First-principles data

crystal, space group, functional, result
Cu3K5Br9, "Cm, #8", r²SCAN+rVV10, volume 29.4 Å³/atom
Sc3Cu2CsTe6, "C2/m, #12", hybrid DFT (HSE06), theoretical least direct gap 1.12 eV